First-principles data

HfO2 (Pca21), Si on Hf's site next to Si on Hf's site, charge -2, C1 symmetry, local vibrational mode: the highest of 7
functional: r2SCAN
remark: its lab check passed, but had no case like this
harmonic frequency: 963 1/cm
harmonic vibrational wavenumber with ³⁰Si substituted for ²⁸Si at both Si atoms of the defect: 951 1/cm

α-cristobalite SiO2(101) with 4.9 single silanols per nm², band of the antisymmetric Mo-Cl stretch of Cl bonded to Mo (the higher in wavenumber of 2 such; one mode per cell) at the reacting site after the step O-MoCl4* + SiH4 → O-MoHCl3* + SiH3Cl (earlier: MoCl5 binds at O-H and loses Cl as HCl), 1.6 nm² cell
functional: PBEsol
remark: such values missed their lab check in r2SCAN+rVV10; the product may have lower forms; less sure, as it couples to atoms that were held
harmonic vibrational frequency: 423 1/cm